First-principles data

## rocksalt NaI, -1% biaxial strain parallel to (111)
DFT (PBE) results
harmonic average of the effective mass of holes over crystal directions: 0.821 m_e
total energy per atom referenced to zero strain: 0.603 meV atom⁻¹
average in-plane stress (tensile positive): -0.278 GPa

## NaGeI₃ (Pm3̄m, No. 221)
r2SCAN meta-GGA results
harmonic average of the effective mass of holes over crystal directions: 0.032 m_e

## hafnium zirconium titanium oxide (HfZrTi₂O₈) (Cmm2, No. 35), +1% strain along [100], no Poisson relaxation
MS2 results
harmonic average of the effective mass of holes over crystal directions: 2.363 m_e

## Cs₆OBr₄ (R3̄c, No. 167), under biaxial strain of -2.25% in the (101̄0) plane, other dimensions fixed
DFT (PBEsol) results
remark: doubtful
harmonic average of the effective mass of holes over crystal directions: 5.573 m_e

## barium strontium hafnium oxide (BaSrHf₂O₆) (P4/mmm, No. 123), -1% biaxial strain parallel to (001)
revTPSS results
remark: doubtful
harmonic average of the effective mass of holes over crystal directions: 1.202 m_e

## gallium aluminum arsenide (Ga₃AlAs₄) (Pm, No. 6), -1% biaxial strain parallel to (001)
DFT (PBEsol) results
harmonic average of the effective mass of holes over crystal directions: 0.131 m_e
total energy per atom referenced to zero strain: 2.458 meV atom⁻¹
average in-plane stress (tensile positive): -1.702 GPa

## indium gallium scandium nitride (InGa₅Sc₂N₈) (P4̄2m, No. 111)
r2SCAN meta-GGA results
remark: doubtful
harmonic average of the effective mass of holes over crystal directions: 3.021 m_e

## Al₄TeSeS₂ (P3m1, No. 156)
PBE+D3 results
harmonic average of the effective mass of holes over crystal directions: 0.307 m_e

## AlB₃N₄ (Imm2, No. 44), at a pressure of 3 GPa
GFN1-xTB (tight binding) results
remark: doubtful
harmonic average of the effective mass of holes over crystal directions: 1.312 m_e

## zinc tantalum oxide (Zn₄Ta₂O₉) (P3̄c1, No. 165), under biaxial strain of -1.5% in the (0001) plane, other dimensions fixed
r2SCAN meta-GGA results
harmonic average of the effective mass of holes over crystal directions: 1.463 m_e
total energy per atom referenced to zero strain: 7.256 meV atom⁻¹
average in-plane stress (tensile positive): -7.105 GPa

## Sc4InN5 (R-3m)
DFT-LDA results
harmonic average of the effective mass of holes over crystal directions: 0.376 m_e

## GeSi₃O₈ (C2, No. 5), +0.5% biaxial strain parallel to (001)
GLLB-SC results
harmonic average of the effective mass of holes over crystal directions: 2.927 m_e